DFT results

slab model of the monoclinic HfO2 (010) surface (P21/c, free-standing, 6 cation layers), under +3% biaxial strain, clean surfaces
functional: HSE06 on r²SCAN+rVV10 geometries
remark: this method missed its lab check; the k-mesh can miss a band edge
ionisation energy (from the bulk band edge, mean of both faces): 8.99 eV